| Compound | Theory | Remark | Result |
|---|---|---|---|
| Pmn21 Cu2HgSiS4(110) on Pmc21 AlGaN2(010) [wurtzite (10-10)] | r²SCAN+rVV10 | - | work of separation (WoS) 0.787 J/m^2; minimum interfacial distance 1.98 Å; interface dipole Δ 0.568 eV |
| rhombohedral Al2O3(0001) with a zinc-blende ZnTe(111)B overlayer, lattice match 2 | r²SCAN+rVV10 | - | work of separation (WoS) 1.08 J/m^2; minimum interfacial distance 1.99 Å; interface dipole Δ 0.570 eV |
| Pnma PdGe(011) on Fm-3m TiN(100) | r²SCAN+rVV10 | - | work of separation (WoS) 1.33 J/m^2; minimum interfacial distance 2.10 Å; ΔΦ (PdGe relative to TiN) 1.77 eV |
| cubic Bi2Sn2O7(110) with a cubic LiCl(100) overlayer | r²SCAN+rVV10 | - | work of separation (WoS) 0.512 J/m^2; minimum interfacial distance 1.91 Å; interface dipole Δ 0.169 eV |
| Fm-3m Na2Se(111) on Fm-3m Na2S(111) | r²SCAN+rVV10 | - | work of separation (WoS) 0.672 J/m^2; minimum interfacial distance 2.79 Å; interface dipole Δ 0.00996 eV |
| P-3m1 Sb2Te(0001) on P6322 BaAl2O4(0001) | r²SCAN+rVV10 | this method failed a lab check: work of separation | work of separation (WoS) 0.421 J/m^2 |
| trigonal La2O3(0001) with a cubic ScPt(111) overlayer | r²SCAN+rVV10 | this method failed a lab check: work of separation | work of separation (WoS) 1.69 J/m^2 |
| 4H SiC(11-20) with an α-SnWO4(010) overlayer | r²SCAN+rVV10 | - | work of separation (WoS) 0.952 J/m^2; minimum interfacial distance 2.31 Å; interface dipole Δ -0.504 eV |
| tetragonal Ba2ZrO4(001) with an orthorhombic Sb2Se3(101) overlayer | r²SCAN+rVV10 | - | work of separation (WoS) 0.301 J/m^2; minimum interfacial distance 2.94 Å; interface dipole Δ 1.10 eV |
| cubic CaS(100) with a cubic PbTe(100) overlayer | r²SCAN+rVV10 | - | work of separation (WoS) 0.401 J/m^2; minimum interfacial distance 3.03 Å; interface dipole Δ 0.495 eV |
| Cmcm VB(111) on Fm-3m CaF2(111) | r²SCAN+rVV10 | this method failed a lab check: work of separation | work of separation (WoS) 0.860 J/m^2 |
| rhombohedral RbLaSe2(0001) with a PbFCl-type NdSF(001) overlayer, lattice match 2 | r²SCAN+rVV10 | - | work of separation (WoS) 0.249 J/m^2; minimum interfacial distance 3.53 Å; interface dipole Δ 2.41 eV |